Crystal & Symmetry & Functional & Result \\
\hline
Cs2Li2SnCl6 & C2/m, monoclinic & r2SCAN+rVV10 & mean electron mass 0.88 m_e \\
Sc2Co3Ge5 & Cmc21, orthorhombic & DFT-r2SCAN & resistivity times mean free path along worst axis 87.9 ×10⁻¹⁶ Ω m² \\